* α-cristobalite SiO2(101) with 4.9 single silanols per nm², O atom (in Cl3H2HfO3Si; bonded to H and Hf; accepting an H bond from O; one of 2 alike) of the adsorbed product of the step Hf-O-H* + SiCl4 → Hf-O-SiCl3* + HCl (earlier: HfCl4 binds at O-H and loses Cl as HCl, then H2O replaces the grafted group's Cl with OH, releasing HCl (three times)), coverage 0.61 per nm²: HSE06 ΔSCF on r²SCAN+rVV10 geometries (remark: its lab check passed, but had no case like this; the product may have lower forms) O 1s core-electron binding energy (CEBE) from the adsorbate-free substrate's vacuum level on a scale anchored to one measured line 537.88 eV, XPS chemical shift of O 1s from the substrate component -0.07 eV
* β-ZrF4(100), reaction Zr* + F* + C2H6(g) → Zr(C2H5)* + HF(g) at a top Zr atom (originally bonded to 6 F), 1.54 nm² cell: rev-vdW-DF2//r²SCAN+rVV10 (remark: not checked against measurements) ligand-uptake reaction energy 2.15 eV
* gas-phase BF homolysis to B and F: CCSD(T)//ωB97X-D3(BJ) (remark: not checked against measurements) BDE(0 K) 7.76 eV
* reaction Rh(EtCp)(CO)2(g) + 37/4 O2(g) → Rh(s) + 7 CO2(g) + 2 CO(g) + 9/2 H2O(g): optB88-vdW//rev-vdW-DF2 (remark: this method missed its lab check, putting depositions too far uphill) ΔE_elec of reaction -36.80 eV, reaction free energy ΔG(T = 200 °C, pi = 1 bar for each gas) -38.65 eV, reaction free energy ΔG(T = 300 °C, pi = 1 bar for each gas) -39.06 eV, reaction free energy ΔG(T = 400 °C, pi = 1 bar for each gas) -39.47 eV
* cubic AlNi in Pm3̄m, cubic, isolated 1.21 nm thick (110) slab, 6 atomic layers: RPBE on rescaled r²SCAN geometries (remark: not checked against measurements) energy per atom relative to the bulk crystal at 0 K 0.179 eV per atom, (E − E_bulk)/A at 0 K (A the nominal surface area) 1.44 J/m^2
* YF₃ bulk phase in Pnma, etch reaction YF3(s) + C2H6(g) → YF2(C2H5)(g) + HF(g): r²SCAN+rVV10 overall reaction energy per atom removed 7.50 eV
* H₃PO₄-mediated aqueous Si–O bond hydrolysis in the Si(NHSiH₃)₂(OH)-OSiH₃ cluster model of SiO_xN_y, 3 further explicit waters, etchant at 1 mol/L, associative path: LC-ωPBE-D3(BJ)/SMD//B3LYP-D4 (remark: this method missed its lab check) relative free energy of the product complex (PC) at 25 °C, with the sum of the isolated reactants set to zero 32.6 kJ/mol
* CH₂CHCH₂ adlayer on the Al/Co-terminated CoAl(110) surface, 0.91 nm² cell: r²SCAN+rVV10//rev-vdW-DF2 (remark: not checked against measurements; lies above a mixture of thinner and denser layers in rev-vdW-DF2; the energy of spin polarization is rev-vdW-DF2's; the slab's lower magnetic state isn't used) average formation energy per adsorbate at a coverage of 5.5 nm⁻², relative to gas-phase CH₄ and H₂ 2.86 eV
* single Si-for-Rh substitution 4.3 Å under the mixed Al–Rh termination of RhAl(110): rev-vdW-DF2 perpendicular height of silicon measured from the outermost atoms of the clean surface -4.11 Å, off-site displacement of Si 0.22 Å, nearest-neighbor Si–Al distance 2.61 Å, nearest-neighbor Si–Rh distance 2.72 Å, QTAIM charge of Si -0.81 e, max. host atom displacement 0.18 Å
* hydrogen interstitial (H_i) in a-In-Ga-Zn-O with In:Ga:Zn = 4:2:3, 168-atom sample no. 1: hybrid DFT (HSE06) (remark: a learned potential made the glass; not checked against measurements; the RPA puts such levels lower in energy) energy below the CB edge at which the formation energies of the most stable +1 site and the most stable -1 site cross (hydride only for charge -1) -1.10 eV, EC − ε(+1/-1) with each charge state at its lowest-energy site -1.04 eV
* non-crystalline TiO₂ with 4.1 surface OH groups per square nanometer, MoO2Cl2 adsorbed on a full inhibitor layer of bis(dimethylamino)dimethylsilane (bound by SiMe2(NMe2)2 + H* → SiC4H12N* + C2H7N; 2.0 per nm²), 1.46 nm² cell, gas at 10 Pa: transition-state theory on rev-vdW-DF2//r²SCAN+rVV10 (remark: not checked against measurements; one patch of a glass that a learned potential made; with estimated vibrations) log10(θ) at adsorption-desorption equilibrium for the intact molecule, 400 °C, reactions ignored -6.3
* alpha-Al₂O₃, substitutional Ru on the Al site (Ru_Al): DFT (r2SCAN) nearest-neighbour Ru–O distance, charge state -1 2.07 Å, off-center displacement of Ru (charge state -1) 0.07 Å, nearest-neighbour Ru–O distance, charge state -5 1.98 Å, off-center displacement of Ru (charge state -5) 0.92 Å
* aqueous cleavage of the P-O bond of [PH(O)2-OPH(O)2]²⁻ by water, 3 further explicit waters, in pure water, associative path: PBE0-D3(BJ)/SMD//B3LYP-D4 (remark: this method missed its lab check; continuum solvation is poor at so high a charge) G_rel of the reactant complex (RC) at 25 °C, with the infinitely separated reactants set to zero -7.2 kJ/mol, ΔG_TS1 vs. isolated reactants (P–O bond making plus 2 H transfers, T = 25 °C) 121.9 kJ/mol, free energy of the adduct intermediate relative to the isolated reactants at 25 °C 98.8 kJ/mol, relative free energy of the product complex (PC) at 25 °C, with the sum of the isolated reactants set to zero -31.5 kJ/mol
* bcc Mo asymmetric Σ75 (3 4̄ 0)/(2 1̄1 10) GB, 52.2° misorientation, with interstitial S, site ranked 13 of 93 from the most stable by a learned potential, 0.67 solute atoms per nm²: RPBE (remark: not checked against measurements) E_seg relative to the most stable site in bulk Mo (negative if bound) -1.78 eV
* hexagonal Ti in P6₃/mmc, hexagonal, in tension along [0001], other stresses relaxed: DFT (r2SCAN) (remark: in r2SCAN the structure is unstable, or nearly so, even before it's strained; sensitive to the electronic smearing) tensile Cauchy stress σ at a strain of 1% 1.55 GPa, tensile Cauchy stress σ at a strain of 2.5% 3.85 GPa, tensile Cauchy stress σ at a strain of 5% 7.70 GPa, tensile Cauchy stress σ at a strain of 7.5% 11.4 GPa, tensile Cauchy stress σ at a strain of 10% 14.2 GPa, tensile Cauchy stress σ at a strain of 12.5% 16.1 GPa
* 6-atom silver nucleus on the clean TaC(100) surface, unreacted with the surface: RPBE (remark: the same calculation in r2SCAN+rVV10 missed its lab check) energy of the heaped or upright form less the flat-lying form 0.09 eV
* gaseous TeH(iBu): PBE0-D3(BJ) total dipole moment 1.53 D, HOMO energy level -6.05 eV, theoretical H-L gap 5.43 eV, E_ZPE 337.5 kJ/mol, standard entropy S° at 298 K 368 J/(mol K), harmonic ν̃ of the most intense IR band 3122 cm⁻¹
* missing O atom near the interface of amorphous HfO₂ with amorphous InGaZnO₄, 6.7 Å into the amorphous InGaZnO4 from interface 2, total charge 0, reaction: the O vacancy + H2 → 2 H on its cations: r²SCAN+rVV10 (remark: one path at one site in one model; may include a change elsewhere in the stack; the products have a lower arrangement; not checked against measurements) reverse barrier 1.12 eV
* the gas-phase reaction Ru(PhEt)(chd) → Ru(PhEt) + chd, PhEt: ethylbenzene, chd: 1,3-cyclohexadiene: a collision-limit estimate on ωB97M(2)//PBE0-D3(BJ) (remark: not checked against measurements; far from the other functionals) upper bound on log10(k∞/s⁻¹) at 200 °C -23.7, upper bound on log10(k∞/s⁻¹) at 300 °C -15.9, upper bound on log10(k∞/s⁻¹) at 400 °C -10.5
* the reaction Ru(EtCp)(dmpd)* + O* → Ru(CH3C(CH)CHC(CH2)CH3)(EtCp)* + OH* on Ru(10-15), dmpd: 2,4-dimethylpentadienyl: rev-vdW-DF2 (remark: this method missed its lab check; a lower minimum lies just before the saddle) barrier height from the separately adsorbed reactants 0.16 eV
* InP, substitutional Cl on the P site (Cl_P), in its lowest form at each charge: DD-r²SCAN relaxation volume in charge state +2 with the Fermi level at the valence band maximum 15.0 Å^3, trace of the relaxation volume tensor for q = +2, EF at the CBM 43.1 Å^3, dE_f/dε_∥ ((001) biaxial strain, tension positive, charge state +2, EF = E_VBM) -60 meV/%, strain coefficient of the formation energy for uniaxial stress along [110], tension positive, charge state q = +2, EF = VBM -30 meV/%
* gaseous BCl(OtBu)⁺, singlet, cation of: (tert-butoxo)chloroboron: ωB97X-D3(BJ) d(B–Cl) 1.645 Å, d(B–O) 1.219 Å, angle Cl-B-O 180 degrees
* gas-phase dissociative ionization e⁻ + GaBr3(SMe2) → GaBr3⁺ + Me2S + 2 e⁻: ωB97M-V//ωB97X-D3(BJ) (remark: not checked against measurements) Eth (thermochemical, 0 K) 11.48 eV
* orthorhombic Ir₂Si in Pnma, orthorhombic: rev-vdW-DF2 E_form -0.44 eV per atom